Calculated properties

| Crystal | Case | Method | Remark | Intrinsic-atomic-orbital (IAO) charge of Si (ground state) [e] |
|---|---|---|---|---|
| SiO<sub>2</sub>/Si(001) (model 3) | Si atom (bonded to 1 H at 1.48 Å and 3 Si at 2.34 to 2.35 Å; bonded to the added H; 5.0 Å into the Si from the interface) at a Si vacancy with added 4 H (charge 0; 3.4 Å into the Si from the interface) in a stack | HSE06 | one small model of the interface | 0.10 |
| SiO<sub>2</sub> on (001)-oriented Si<sub>0.75</sub>Ge<sub>0.25</sub> strained to match the silicon lattice | Si atom (bonded to 1 H at 1.47 Å, 2 O at 1.62 to 1.76 Å and 1 Si at 2.31 Å; bonded to the added H; 0.2 Å into the Si0.75Ge0.25 from the interface) at interstitial H (charge +1; 0.4 Å into the amorphous SiO2 from the interface) in a stack | HSE06 | one small model of the interface; the alloy is an ordered stand-in; includes a wider rearrangement of the stack | 1.07 |